LaAg2Sn2 (space group No. 11) / r2SCAN meta-GGA / number of electrons in occupied 5s states per Sn atom 1.5 / centre of gravity of the occupied Sn 5s states with respect to the Fermi energy -7.49 eV / number of electrons in occupied 5p states per Sn atom 3.0 / centre of gravity of the occupied Sn 5p states with respect to the Fermi energy -2.69 eV
CsAlF4 (space group No. 189) / r2SCAN meta-GGA / G 24.3 GPa / elastic modulus 60.4 GPa / negative ratio of transverse to axial strain 0.24 / density 4.07 g/cm3 / incompressibility K 36.3 GPa / universal anisotropy index A^U 0.85
ScMoMn (space group Imma) / r2SCAN meta-GGA / mean atomic spin moment of manganese including its induced spin density 1.91 Bohr magnetons
CsRbGeSe2S (space group No. 12) / r2SCAN+rVV10 / principal EFG component Vzz at the S site 16.5 ×10²¹ V/m² / asymmetry parameter of the electric field gradient at S 0.15 / absolute value of eQV_zz/h at the sulfur nucleus 27.8 MHz / S NQR frequency ν_NQR (highest line) 13.9 MHz
SrYAgSe2S (space group Cmcm) / r2SCAN meta-GGA / single-crystal elastic constant C11 108 GPa / single-crystal elastic constant C12 32.3 GPa / single-crystal elastic constant C13 31.2 GPa / single-crystal elastic constant C22 84.7 GPa / single-crystal elastic constant C23 32.3 GPa / single-crystal elastic constant C33 98.3 GPa
RbNa4Br5 (space group C2/m) / r2SCAN+rVV10 shifted to the HSE06 gap / photon energy hν at the 1 per micron onset of direct absorption 5.37 eV / calculated absorption onset relative to the band gap 0.02 eV / photon energy hν at the 10 per micron onset of direct absorption 6.13 eV / direct-transition absorption coefficient α(589 nm) 0.00 per μm / limiting efficiency of a 0.5-micrometre-thick solar cell based on the direct absorption spectrum 0.0 %
Sc3Al (space group No. 221) / r2SCAN meta-GGA / mean Bader basin volume V_Bader of Sc 16.0 Å³ / mean Bader basin volume V_Bader of Al 36.8 Å³
C9H17B9FeO2 (space group No. 2) / r2SCAN+rVV10 / principal EFG component Vzz at the Fe site 9.59 ×10²¹ V/m² / asymmetry parameter of the electric field gradient at Fe 0.34
KPaO2S (space group No. 99) / HSE06 hybrid DFT / calculated direct gap Eg^dir 3.86 eV / calculated band gap with SOC 3.24 eV / calculated direct gap Eg,dir with spin-orbit coupling included 3.61 eV
Na3ScAs2Se6 (space group No. 12) / HSE06 hybrid DFT / calculated band gap 2.05 eV
ErPdSn (space group Pnma) / r2SCAN meta-GGA / Pd–Sn nearest-neighbor distance 2.67 Å / Er–Pd nearest-neighbor distance 3.07 Å
CeNiAs2 (space group No. 139) / r2SCAN meta-GGA / volume 19.3 Å³ per atom
Mg4Rh2Ag3 (space group P-3m1) / r2SCAN meta-GGA / principal EFG component Vzz at the Rh site -3.27 ×10²¹ V/m² / asymmetry parameter of the electric field gradient at Rh 0.00
Sc12ZnAl3 (space group P4/mmm) / r2SCAN meta-GGA / volume 21.7 Å³ per atom
C2H18CdN2O12S2 (space group P-1) / r2SCAN+rVV10 / VB1–VB2 splitting 0.00 eV
In2S3 (space group No. 44) / r2SCAN+rVV10 / single-crystal elastic constant C11 78.2 GPa / single-crystal elastic constant C12 8.1 GPa / single-crystal elastic constant C13 21.2 GPa / single-crystal elastic constant C22 53.0 GPa / single-crystal elastic constant C23 25.2 GPa / single-crystal elastic constant C33 33.5 GPa